First-principles data

Sc₈CTe₃S₃ (space group R3̄m, rhombohedral)
functional: r²SCAN
unscreened intraband plasma energy: 2.35 eV
smallest principal Drude plasma energy ħω_p: 1.44 eV
energy of the lowest-lying plasmon: 17.18 eV
solar absorptance αs (opaque): 56 %
visible transmittance T_vis at a film thickness of 10 nm: 49 %
width of the energy range where the principal components of Re ε differ in sign: 0.00 eV

Sc₃Mg₂Al (space group P4/mmm, tetragonal)
functional: r²SCAN
unscreened intraband plasma energy: 3.14 eV
smallest principal Drude plasma energy ħω_p: 2.92 eV
energy of the lowest-lying plasmon: 12.75 eV
plasmonic FOM (−Re ε/Im ε) at 633 nm: 0.20
solar absorptance αs (opaque): 41 %
visible transmittance T_vis at a film thickness of 10 nm: 26 %

La₂Mg₂Ru (space group I4/mmm, tetragonal)
functional: r²SCAN
unscreened intraband plasma energy: 4.37 eV
smallest principal Drude plasma energy ħω_p: 3.13 eV
energy of the lowest-lying plasmon: 10.92 eV
plasmonic FOM (−Re ε/Im ε) at 633 nm: 0.30
solar absorptance αs (opaque): 36 %
visible transmittance T_vis at a film thickness of 10 nm: 22 %

LaNi2Ga (space group R-3m)
functional: r²SCAN
unscreened intraband plasma energy: 4.84 eV
smallest principal Drude plasma energy ħω_p: 3.77 eV
energy of the lowest-lying plasmon: 12.66 eV
plasmonic FOM (−Re ε/Im ε) at 633 nm: 0.26
solar absorptance αs (opaque): 40 %
visible transmittance T_vis at a film thickness of 10 nm: 29 %

Pt₂GaCrO₈ (space group Cmmm, orthorhombic)
functional: r²SCAN
unscreened intraband plasma energy: 1.54 eV
smallest principal Drude plasma energy ħω_p: 1.20 eV
energy of the lowest-lying plasmon: 8.95 eV
solar absorptance αs (opaque): 74 %
visible transmittance T_vis at a film thickness of 10 nm: 69 %
width of the energy range where the principal components of Re ε differ in sign: 0.00 eV

CaAgAl₄ (space group C2/m, monoclinic)
functional: r²SCAN
unscreened intraband plasma energy: 4.25 eV
smallest principal Drude plasma energy ħω_p: 3.88 eV
energy of the lowest-lying plasmon: 13.08 eV
plasmonic FOM (−Re ε/Im ε) at 633 nm: 0.37
solar absorptance αs (opaque): 30 %
visible transmittance T_vis at a film thickness of 10 nm: 15 %

Pd₆CuAl (space group P4/mmm, tetragonal)
functional: r²SCAN
unscreened intraband plasma energy: 5.92 eV
plasmonic FOM (−Re ε/Im ε) at 633 nm: 0.58
solar absorptance αs (opaque): 30 %
visible transmittance T_vis at a film thickness of 10 nm: 25 %
width of the energy range where the principal components of Re ε differ in sign: 0.00 eV
mean ε2 over 800–2500 nm (interband only, no Drude term): 39

La₂AuSn₈ (space group P4/mmm, tetragonal)
functional: r²SCAN
unscreened intraband plasma energy: 4.94 eV
smallest principal Drude plasma energy ħω_p: 4.44 eV
energy of the lowest-lying plasmon: 13.24 eV
plasmonic FOM (−Re ε/Im ε) at 633 nm: 0.96
solar absorptance αs (opaque): 25 %
visible transmittance T_vis at a film thickness of 10 nm: 20 %